DFT results

- Pb3Si5 (Pmm2), P substituting for Si (site 2 of 5), 1 in 20: r²SCAN ΔE_sub -0.23 eV
- Ni6InAs (P4/mmm), substitutional aluminum impurity at the indium site, 1 in 4: LDA (remark: doubtful: it includes the strain energy of another functional's geometry) ΔE_sub -1.50 eV
- MgSn4GeO6 (Pmm2), substitutional nitrogen impurity at the oxygen site (next to 2 Mg), 1 in 12: rVV10 ΔE_sub 4.29 eV
- InN (F-43m), S substituting for N, 1 in 16: LDA (remark: doubtful: it includes the strain energy of another functional's geometry) ΔE_sub -0.38 eV
- Y2ScGaN4 (R3m), substitutional cadmium impurity at the gallium site, 1 in 4: PBEsol ΔE_sub 2.15 eV
- Mg3ZnO4 (Cmmm), Ag substituting for Zn, 1 in 4: PBEsol ΔE_sub 3.77 eV
- Zr2CrB2 (P4/mbm), Hf substituting for Zr, 1 in 12: r²SCAN (remark: not the ground state; doubtful: it includes the strain energy of another functional's geometry) ΔE_sub -0.12 eV
- SnGe2O6 (C2), substitutional tantalum impurity at the tin site, 1 in 4: r²SCAN ΔE_sub -3.31 eV
- Mg3Zn5O8 (P3m1), substitutional aluminum impurity at the magnesium site (site 1 of 3), 1 in 9: PBEsol ΔE_sub -0.17 eV
- Hg2Zn3S5 (Cm), substitutional phosphorus impurity at the sulfur site (site 2 of 5), 1 in 15: PBE (remark: doubtful: it includes the strain energy of another functional's geometry) ΔE_sub 2.31 eV
- Sn3N4 (I41/amd), substitutional aluminum impurity at the tin site (4-fold site), 1 in 12: PBE (remark: doubtful) ΔE_sub -0.98 eV
- FeB-type TiB, substitutional hafnium impurity at the titanium site, 1 in 16: r²SCAN ΔE_sub 0.52 eV